formula; symmetry; system; functional; remark; result
K2MgCl4; I4/mmm; electrons; HSE06 with spin–orbit coupling; -; "thermopower S with 1e+18 carriers/cm³ at 600 K -468 uV/K; thermopower S with 1e+19 carriers/cm³ at 600 K -274 uV/K; thermopower S with 1e+20 carriers/cm³ at 600 K -107 uV/K"
KNdTe2; R-3m, no. 166; positive charge carriers (holes); DFT-HSE06; -; "thermopower S with 1e+18 carriers/cm³ at 600 K 591 uV/K; thermopower S with 1e+19 carriers/cm³ at 600 K 394 uV/K; thermopower S with 1e+20 carriers/cm³ at 600 K 206 uV/K; thermopower S with 1e+21 carriers/cm³ at 600 K 69 uV/K"
LaTa7O19; P-6c2; holes; r²SCAN with spin–orbit coupling; The holes are so heavy that they may hop rather than move in bands, which the calculation assumes; "thermopower S with 1e+18 carriers/cm³ at 600 K 814 uV/K; thermopower S with 1e+19 carriers/cm³ at 600 K 616 uV/K; thermopower S with 1e+20 carriers/cm³ at 600 K 418 uV/K; thermopower S with 1e+21 carriers/cm³ at 600 K 228 uV/K"
Ba2Cu2HfSe5; C2/m, no. 12; positive charge carriers (holes); HSE06 with spin–orbit coupling; -; "thermopower S with 1e+18 carriers/cm³ at 600 K 533 uV/K; thermopower S with 1e+19 carriers/cm³ at 600 K 348 uV/K; thermopower S with 1e+20 carriers/cm³ at 600 K 189 uV/K; thermopower S with 1e+21 carriers/cm³ at 600 K 84 uV/K"